Computed values

intermetallic Au₂In (Cmc2₁) was studied in PBEsol, where its elastic Debye temperature equals 158.6 K.
Within PBEsol, intermetallic ZrNbBi (Fmmm) is found to have an elastic Debye temperature of 192.4 K.
intermetallic TaRuCo₂ (I4/mmm) was studied in r²SCAN, where its elastic Debye temperature equals 468.9 K.
Within HISS, the zinc lead selenide Zn₃PbSe₄ (Pm-3m) is found to have an elastic Debye temperature of 262.6 K.
Within PBEsol, Hf2Nb3C2N3 (C2/m) is found to have an elastic Debye temperature of 598.9 K.
Within SevenNet-l3i5+D3(BJ) (machine-learned potential), Sb₂SnTeSe₄ (P1) is found to have an elastic Debye temperature of 102.9 K.
intermetallic Ca₂Pd₆Ga (C2/m) was studied in PBEsol, where its elastic Debye temperature equals 272.7 K.
Within PBEsol, VCd3Ga3 (R-3m) is found to have an elastic Debye temperature of 314.9 K.
Within PBEsol, Sc2CuGe2 (C2/m) is found to have an elastic Debye temperature of 431.1 K.
Within SevenNet-0 (machine-learned potential), La₅NO₂Se₄ (C2/m) is found to have an elastic Debye temperature of 257.5 K.
Within r²SCAN, CsKI₂O₆ (Pm) is found to have an elastic Debye temperature of 216.3 K.
Ti3MoCo2 (Cmmm) was studied in EAM (force field), where its elastic Debye temperature equals 351.5 K.
Within r²SCAN, the calcium magnesium fluoride CaMgF₄ (I4₁md) is found to have an elastic Debye temperature of 411.9 K.
intermetallic MgPt₂In (I4/mmm) was studied in PBEsol, where its elastic Debye temperature equals 283.0 K.
the hafnium zirconium nitride HfZr₂N (R-3m) was studied in PBEsol, where its elastic Debye temperature equals 334.5 K.
Within PBEsol, the palladium nickel boride PdNi₂B (Cmcm) is found to have an elastic Debye temperature of 395.6 K.
Ga₂In₂P₃As (Cmm2) was studied in r²SCAN, where its elastic Debye temperature equals 342.1 K.
Within PBEsol, the rubidium potassium copper phosphide Rb₂KCu₃P₂ (R-3m) is found to have an elastic Debye temperature of 179.1 K.
Within MACE-MPA-0 (machine-learned potential), the niobium chromium tin germanide NbCr₆Sn₃Ge₃ (P3m1) is found to have an elastic Debye temperature of 317.6 K.
intermetallic TiAg₂ (P6/mmm) was studied in PBEsol, where its elastic Debye temperature equals 290.2 K.
the copper gallium iron sulfide Cu₄Ga₃FeS₈ (C2) was studied in MACE-MPA-0 (machine-learned potential), where its elastic Debye temperature equals 329.7 K.
Within PET-OMat-S (machine-learned potential), Ba2ZnAsSb (Cmc21) is found to have an elastic Debye temperature of 186.3 K.
intermetallic MgLa₂Pt₂Al₃ (Cm) was studied in PBEsol, where its elastic Debye temperature equals 245.4 K.
Fr₄K₂ICl₅ (P-3m1) was studied in r²SCAN, where its elastic Debye temperature equals 116.8 K.